Cd$_{2}$SiTe$_{4}$ [I-42m, tetragonal] by DD-r2SCANH => calculated lowest direct band-gap energy E$_{dir}$ 2.530 eV
Ge6SSe2Te3 [C2/m] by LDA (remark: doubtful: it includes the strain energy of another functional's geometry) => formation energy -0.16 eV/atom
RuIr7 [Fm-3m] by LDA (VWN) => density of electronic states g(E) within roughly 0.2 eV on either side of the Fermi level 0.985 states/eV per atom
CuAuSn [I4/mmm, tetragonal], +2.4% uniaxial strain along [100] by r²SCAN => c lattice constant 12.65 Å, volumetric mass density 11.50 g cm⁻³, average distance from each atom to its closest neighbor 2.676 Å, d$_{min}$(Au–first shell) 2.632 Å, longest Au bond length in the first coordination shell 2.957 Å, avg. transverse strain ε$_{T}$ -0.734 %
YNiAu$_{4}$ [F-43m, cubic] by GGA-PBEsol => calculated energy gap 0.00 eV
RbKBa2Sb2 [P-6m2], on the lattice of CsKBa2Sb2 by r²SCAN => average distance from each atom to its closest neighbor 3.608 Å, average of the 14 shortest interatomic distances from the Rb site 3.987 Å
Fe2IrRh3Pt3 [Cm], +0.5% biaxial strain in the (010) plane by HSE (remark: not the ground state) => net magnetization 1.13 Bohr magnetons per atom
C$_{4}$H$_{4}$N$_{6}$O$_{5}$ [P2$_{1}$/c, monoclinic] by rVV10 => formation energy -0.20 eV/atom
Mo$_{2}$W$_{5}$ [R-3m, rhombohedral], on the lattice of Ta2W5 by PET-MAD-S 1.6 (machine-learned potential) => elastic modulus C$_{44}$ 107.3 GPa, VRH Poisson's ratio 0.285, polycrystalline longitudinal elastic wave velocity v$_{l}$ 4.625 km s⁻¹, transverse sound velocity v$_{t}$ of the polycrystalline aggregate 2.534 km s⁻¹, θ$_{D}$^el 330.7 K
CaMgPH [R-3m], +2% biaxial strain in the (0001) plane by HSE => strain along the (0001) plane normal -1.267 %
C$_{20}$H$_{8}$N$_{2}$S$_{4}$ [P2$_{1}$/c, monoclinic], at 0.5 GPa by DD-RSH-CAM => calculated lowest direct band-gap energy E$_{dir}$ 3.529 eV
Cd4ZnSTe4 [Cm] by r2SCANh => calculated energy gap 1.58 eV